Computed values

At the TPSS level, the (001) surface of B1 BaSe (slab thickness = 9.9 Å) shows an ionization potential of 4.20 eV. Experiment gives BaSe (cubic, Fm-3m) an ionisation energy of 4.7 eV (298 K, photoelectric threshold).
According to DFT-r2SCAN, the (11-20) surface of GaAl3As3Bi (R3m) (6.2 Å film) has an ionization potential of 5.10 eV.
According to rev-vdW-DF2, a 2D sheet of GeSb2Te4 (R3m) (1 monolayer) (remark: doubtful) has an ionization potential of 5.32 eV.
At the DFT-r2SCAN level, the (001) surface of baddeleyite-type TaNO (slab thickness = 5.1 Å) shows an ionization potential of 7.14 eV.
At the DFT (LDA) level, the (11-20) surface of ordered Ga0.5Al0.5N (R-3m) (slab thickness = 8.9 Å) shows an ionization potential of 5.01 eV.
At the DFT-r2SCAN level, the (11-20) surface of ordered Mg0.5Zn0.5S0.5Se0.5 (R3m) (slab thickness = 4.0 Å) shows an ionization potential of 6.56 eV.
According to PBE+D3, a 2D sheet of SnZnSe2 (R3m) (3L) (remark: doubtful) has an ionization potential of 6.18 eV.
According to vdW-DF2, the (100) surface of Ge2Si (I-4m2) (8.0 Å thick hydrogen-passivated film) has an ionization potential of 4.89 eV.
At the PBE0@PBE level, the (100) surface of Zn3S2Se (Imm2) (slab thickness = 7.7 Å) shows an ionization potential of 7.10 eV.
According to WC, the (11-20) surface of HgZrS3 (R-3c) (slab thickness = 13.2 Å) has an ionization potential of 6.11 eV.
According to DFT-PBEsol, the (100) surface of ZrGeO4 (Cmmm) (slab thickness = 9.8 Å) has an ionization potential of 7.59 eV.
According to DFT-PBE, the (010) surface of ferroelectric orthorhombic ZrO2 (slab thickness = 10.2 Å) has an ionization potential of 7.01 eV.
According to DFT-HSE06, the (11-20) surface of Pb2SeTe (R-3m) (8.9 Å film) has an ionization potential of 5.05 eV.
At the DFT-PBEsol level, the (110) surface of cubic CdS (F-43m) (slab thickness = 8.3 Å) shows an ionization potential of 5.99 eV. Measurements on CdS (phase not stated) find an ionisation energy of 6.7 eV (single crystal, (110) face, 1x1 surface).
At the PBE+D3(BJ) level, the (001) surface of rock-salt CaO (slab thickness = 7.2 Å) shows an ionization potential of 3.60 eV.
According to rev-vdW-DF2, a 2D sheet of GeTiO3 (R-3) (1 monolayer) has an ionization potential of 5.91 eV.
At the HSE06@PBE level, the (110) surface of zinc-blende Si0.5Ge0.5 (F-43m) (4.0 Å thick hydrogen-passivated film) shows an ionization potential of 5.41 eV.
According to PBE0@PBE, the (110) surface of Pb2SSe (P4/mmm) (6.0 Å film) has an ionization potential of 5.07 eV.
According to r2SCAN+rVV10, a 2D sheet of gamma-InSe (3L) has an ionization potential of 5.76 eV.
According to DFT-PBEsol, the (001) surface of ordered ScTa0.5Nb0.5O4 (Immm) (slab thickness = 6.8 Å) has an ionization potential of 7.08 eV.
According to DFT-PBE, the (11-20) surface of ordered Hg0.2Zn0.8Se0.6Te0.4 (R3m) (slab thickness = 8.3 Å) has an ionization potential of 5.30 eV.
At the DFT-HSE06 level, a 2D sheet of H2CdO2 shows an ionization potential of 5.36 eV.
At the HSE06@PBE level, a 2D sheet of SnPtS2Se2 shows an ionization potential of 5.92 eV.
At the DFT-PBEsol level, a 2D sheet of ordered W0.5Mo0.5Se2 (C2/m) (2L) shows an ionization potential of 5.08 eV.
At the DFT-PBEsol level, the (11-20) surface of HfTa2O6 (P-3m1) (5.4 Å film) shows an ionization potential of 3.25 eV.
According to DFT-r2SCAN, the (111) surface of cubic BaCl2 (Fm-3m) (16.7 Å film) has an ionization potential of 7.44 eV.
According to DFT-PBEsol, the (010) surface of ordered Ga0.8Al0.2As (Cm) (slab thickness = 8.0 Å) has an ionization potential of 5.03 eV.
According to DFT-PBEsol, the (11-20) surface of ordered Ga0.5In0.5As0.5Sb0.5 (R3m) (slab thickness = 8.8 Å) has an ionization potential of 4.68 eV.
At the DFT-PBE level, the (11-20) surface of ordered AlP0.5As0.5 (R3m) (slab thickness = 6.0 Å) shows an ionization potential of 5.44 eV.
At the DFT (LDA) level, a 2D sheet of ordered InTe0.5Se0.5 (R3m) (2L) (remark: doubtful) shows an ionization potential of 5.62 eV.
According to PBE+D3(BJ), a sheet of CdMgCl4 (C2/m) (3 layers) has an ionization potential of 7.88 eV.
At the revPBE level, the (001) surface of Te11Se (C2) (slab thickness = 5.9 Å) shows an ionization potential of 4.33 eV.